crystal; symmetry; case; functional; remark; result
alpha-quartz SiO2; P3221; Mg on Si's site next to interstitial H, net spin 1 μB at charge -2 and 0 μB at charge -3; HSE06; "one charge is never the lowest (negative U); the pair isn't bound at some charges; an unsure charge correction; such values missed their lab check"; "relaxation energy (charge -2, from the geometry of charge -3) 2.95 eV; relaxation energy (charge -3, from the geometry of charge -2) 3.17 eV"
an extra Ir atom in amorphous HfO2; -; charge +2, Fermi level at mid-gap, mean over cells' lowest sites; PBEsol on r²SCAN geometries; "not checked against measurements; a learned potential made the glass; the glass settled further in some cells"; "solution energy (against bulk Ir) 3.59 eV; solution energy (against a free Ir atom) -4.78 eV"